DFT results

With DFT (r2SCAN), we obtain for the zirconium oxide Zr<sub>4</sub>O in R-3 an E<sub>form</sub> of -1.22 eV per atom. With r2SCAN+D4, we obtain for the silver bismuth oxide AgBiO<sub>2</sub> in P2<sub>1</sub>/m a calculated smallest direct gap of 2.19 eV.